ordered Cd0.5Zn0.5Te (#156) / GW (G0W0 from LDA) / theoretical band gap Eg 1.19 eV